Computed values

[HSE] MnFeSn4(100) slab (I422), 12.9 Å film: density of states within about 0.2 eV of the Fermi level = 0.391 states/eV per atom, spin polarisation near the Fermi level = -25.63 %, largest spin moment on one atom = 4.070 μB
[GGA-PBEsol] Y4PdCu2Zn(11-20) slab (R-3m), 12.2 Å film: density of states within about 0.2 eV of the Fermi level = 0.784 states/eV per atom